Zr2MoAl3 (space group P63/mmc), compare: mixture / PBEsol / volume in PBEsol 17.57 Å³ per atom / formation energy in PBEsol -0.398 eV per atom / largest moment on an atom in PBEsol 0.00 μB
ScHf3P4 (space group Pm-3m), compare: mixture / PBEsol / volume in PBEsol 17.49 Å³ per atom / formation energy in PBEsol -1.392 eV per atom
ScMg2 (space group P-3m1), compare: mixture / PBEsol / volume in PBEsol 23.08 Å³ per atom / formation energy in PBEsol 0.000 eV per atom / largest moment on an atom in PBEsol 0.21 μB
Ca6PtGa2 (space group P-62m), compare: mixture / PBEsol / volume in PBEsol 27.69 Å³ per atom / formation energy in PBEsol -0.448 eV per atom / largest moment on an atom in PBEsol 0.00 μB
Pd3CuAs8 (space group R-3), compare: mixture / PBEsol / volume in PBEsol 17.67 Å³ per atom / formation energy in PBEsol -0.246 eV per atom
W2MoAu2Si5 (space group Pmmn), compare: mixture / PBEsol / volume in PBEsol 14.34 Å³ per atom / formation energy in PBEsol -0.345 eV per atom
Hf5Si3 (space group P63/mcm), compare: mixture / PBEsol / volume in PBEsol 18.00 Å³ per atom / formation energy in PBEsol -0.806 eV per atom; vs measured: formation enthalpy -559 kJ/mol, or -0.724 eV/atom (298 K)
NdSc7Hf8N16 (space group R-3m), compare: mixture / PBEsol (remark: 4f levels left out) / volume in PBEsol 11.59 Å³ per atom / formation energy in PBEsol -1.983 eV per atom
Al3O4(OH) (space group Cc), compare: mixture / PBEsol / volume in PBEsol 8.03 Å³ per atom / formation energy in PBEsol -2.749 eV per atom
Ca3ZnO4 (space group I-43m), compare: mixture / PBEsol / volume in PBEsol 12.53 Å³ per atom / formation energy in PBEsol -2.584 eV per atom
Fe4BP2 (space group I4/mcm), compare: mixture / PBEsol / volume in PBEsol 10.11 Å³ per atom / formation energy in PBEsol -0.454 eV per atom / largest moment on an atom in PBEsol 1.00 μB
Sr16Hf15TeO48 (space group P1), compare: mixture / PBEsol / volume in PBEsol 13.55 Å³ per atom / formation energy in PBEsol -3.321 eV per atom
GaTiV2N2 (space group P63/mmc), compare: mixture / PBEsol / volume in PBEsol 10.64 Å³ per atom / formation energy in PBEsol -1.242 eV per atom / largest moment on an atom in PBEsol 0.00 μB
Ba7Ca8SnO16 (space group Pmn21), compare: mixture / PBEsol / volume in PBEsol 17.20 Å³ per atom / formation energy in PBEsol -2.690 eV per atom
Nd3Ru4Ge13 (space group Pm-3n), compare: mixture / PBEsol (remark: 4f levels left out) / volume in PBEsol 18.36 Å³ per atom / formation energy in PBEsol -0.481 eV per atom